{"compound": "Cs2DyAg3Te4", "space_group": "Pnma", "method": "r2SCAN+rVV10", "remark": "4f moments left out", "magnetic moment [μ_B/atom]": 0.0}
{"compound": "Sr9Ni7O21", "space_group": "R-3c", "method": "r2SCAN+U", "remark": "the magnetic order is undecided", "magnetic moment [μ_B/atom]": 0.0}